| compound | space group | case | method | remark | heat of solution with respect to the pure elemental solute [eV] |
|---|---|---|---|---|---|
| post-perovskite CaIrO3 | - | dilute Al solute | DFT-r2SCAN | it replaces Ir; with a chemical potential of -0.12 eV for the replaced atom | -5.64 |
| Al10 Mn3 | P6_3/mmc, no. 194 | dilute Ru solute | DFT-r2SCAN | it replaces Mn; with a chemical potential of -0.93 eV for the replaced atom | -2.06 |
| 1T-TiTe2 | - | dilute Se solute | r2SCAN+rVV10 | it replaces Te; with a chemical potential of -0.6 eV for the replaced atom | -1.27 |
| zeta-Fe2N-type W2C | - | dilute Ir solute | DFT-r2SCAN | it replaces W; with a chemical potential of 0.0 eV for the replaced atom | 1.28 |
| Nb2CS MAX phase | - | dilute Co solute | DFT-r2SCAN | it replaces C; with a chemical potential of -1.2 eV for the replaced atom | 0.56 |
| Al1 C3 Ta4 | P6_3/mmc, no. 194 | dilute Co solute | DFT-r2SCAN | it replaces Al; with a chemical potential of -0.16 eV for the replaced atom | 0.51 |
| L10 MnIr | P4/mmm | dilute Ta solute | DFT-r2SCAN | it replaces Mn; with a chemical potential of -0.91 eV for the replaced atom | -1.45 |
| N4 Ti1 V3 | Pm-3m, no. 221 | dilute Si solute | DFT-r2SCAN | it replaces V; with a chemical potential of -1.68 eV for the replaced atom | -0.01 |
| FeB-type TiSi | - | dilute Ru solute | DFT-r2SCAN | it replaces Ti; with a chemical potential of -1.54 eV for the replaced atom | -0.03 |
| B1 Mn1 | Cmcm, no. 63 | dilute Si solute | DFT-r2SCAN | it replaces B; with a chemical potential of -0.92 eV for the replaced atom | 0.92 |
| MoN | P63/mmc | dilute Rh solute | DFT-r2SCAN | it replaces Mo; with a chemical potential of 0.0 eV for the replaced atom | 1.87 |
| Ga1 Rh1 Th1 | P-62m, no. 189 | dilute Al solute | DFT-r2SCAN | it replaces Ga; with a chemical potential of -0.87 eV for the replaced atom | -0.86 |
| Sb8 Te9 | R-3m, no. 166 | dilute Mo solute | r2SCAN+rVV10 | it replaces Sb; with a chemical potential of -0.02 eV for the replaced atom | 0.36 |
| tau-boride Ta2Ni21B6 | - | dilute Al solute | DFT-r2SCAN | it replaces Ta; with a chemical potential of -1.81 eV for the replaced atom | -1.95 |
| CrB-type VB | Cmcm | dilute Si solute | DFT-r2SCAN | it replaces B; with a chemical potential of -1.53 eV for the replaced atom | 0.77 |
| florenskyite (TiFeP) | - | dilute Al solute | DFT-r2SCAN | it replaces P; with a chemical potential of -2.33 eV for the replaced atom | -0.01 |
| B2 La3 Ni13 | P6/mmm, no. 191 | dilute Cu solute | DFT-r2SCAN | it replaces Ni; with a chemical potential of -0.13 eV for the replaced atom | -0.17 |
| Ni1 P1 V1 | Pnma, no. 62 | dilute Cu solute | DFT-r2SCAN | it replaces V; with a chemical potential of -1.41 eV for the replaced atom | 0.26 |
| As1 Si1 Ta1 | P4/nmm, no. 129 | dilute Sb solute | DFT-r2SCAN | it replaces As; with a chemical potential of -0.48 eV for the replaced atom | 0.51 |
| B1 Co2 | I4/mcm, no. 140 | dilute Mg_{Co} | DFT-r2SCAN | with a chemical potential of 0.0 eV for the replaced atom | 0.85 |
| L12 Mn3Ir | Pm-3m | dilute Cu solute | DFT-r2SCAN | it replaces Ir; with a chemical potential of -1.45 eV for the replaced atom | 0.00 |
| full-Heusler Co2MnGa | - | dilute Cu solute | DFT-r2SCAN | it replaces Co; with a chemical potential of -0.13 eV for the replaced atom | -0.27 |
| D019 WCo3 | - | dilute In solute | DFT-r2SCAN | it replaces W; with a chemical potential of 0.0 eV for the replaced atom | 1.40 |
| LaRu2As2 | I4/mmm | dilute Sn solute | DFT-r2SCAN | it replaces As; with a chemical potential of -0.68 eV for the replaced atom | 0.41 |